Simulation summary

Compound	System	Functional	Remark	log10 θeq of the intact molecule at 250 °C, neglecting reactions
methylated amorphous SiO2 (a model of SiOCH), with 2.8 Si-CH3 and 1.4 OH per nm²	(1,3-cyclohexadiene)(p-cymene)ruthenium adsorbed on a full inhibitor layer of acetic acid (bound by AcOH + OH* → C2H3O2* + H2O; 0.7 per nm²), 1.45 nm² cell, gas at 10 Pa	transition-state theory on r2SCAN+rVV10	not checked against measurements; one patch of a glass that a learned potential made; the slab may have a lower form; with estimated vibrations	-8.6
amorphous Si3N4 with 4.3 NH2 and 4.3 NH per nm²	(1-ethyl-1,4-cyclohexadiene)(ethylbenzene)ruthenium adsorbed on a full inhibitor layer of acetic acid (bound by AcOH + NH2* → C2H3O2* + NH3; 4.3 per nm²), 1.16 nm² cell, gas at 10 Pa	transition-state theory on ωB97M-V//r2SCAN+rVV10	not checked against measurements; crowded by its periodic images; one patch of a glass that a learned potential made; the slab has a lower form; with estimated vibrations	-5.2